First-principles data

When an O atom (bonded to 1 H at 0.98 Å, 1 Zn at 1.99 Å and 1 In at 2.15 Å; bonded to the added H; 1.5 Å into the amorphous In3GaZn2O8 from the interface) at an O vacancy with added 2 H (charge +4; 2.0 Å into the amorphous In3GaZn2O8 from the interface) in a stack of amorphous In3GaZn2O8 capped with amorphous Al2O3 is calculated with HSE06 ΔSCF (remark: atoms' shifts narrowly missed their lab check; one small model of the interface; includes a wider rearrangement of the stack; the passivant doesn't stay bonded at the defect), the O 1s core-level shift relative to the same atom in the defect-free structure is 2.70 eV.

When RuO4 adsorbed on a full inhibitor layer of butanoic acid (bound by nPrCOOH + OH* → C4H7O2* + H2O; 0.7 per nm²) on methylated amorphous SiO2 (a model of SiOCH), with 2.8 Si-CH3 and 1.4 OH per nm² (1.45 nm² cell, gas at 10 Pa) is calculated with transition-state theory on optB88-vdW//r²SCAN+rVV10 (remark: not checked against measurements; one patch of a glass that a learned potential made; the slab may have a lower form; with estimated vibrations), the log10 θ_mol,eq (fractional, non-reactive) at 250 °C is -7.9.